DFT results

- GeSe₂ in P3₁21: SevenNet-0 (machine-learned potential) volume 28.3 Å³/atom
- Pt4Mg3In5 in P-43m: HSE06 volume 21.3 Å³/atom
- MgLa2GeO6 in R-3: LDA volume 11.4 Å³/atom
- GaTlMg₂Li₂O₆ in C2: PBEsol volume 9.9 Å³/atom
- Sn₅SSe₃Te in R3m: LDA volume 26.0 Å³/atom
- RhSrGe₃ in I4mm, pressure: 7.5 GPa: r2SCAN+SOC volume 18.7 Å³/atom
- ZrHf₃CN₃ in P4/mmm: HSE06 volume 11.9 Å³/atom
- MgYScPt2 in I-4m2, +1% biaxial strain in the (001) plane: HSE06 volume 21.1 Å³/atom
- RbLi2AsBr6 in R-3: optB88-vdW volume 30.9 Å³/atom
- GaCdSbSe in R3m, under biaxial strain of -2% in the (0001) plane: PET-OMAD-S (machine-learned potential) volume 27.6 Å³/atom
- SnPt₁₀Ge in P1̄: vdW-DF3-opt2 volume 15.7 Å³/atom
- InNaCs₂I₄ in P2/m: mBEEF volume 49.6 Å³/atom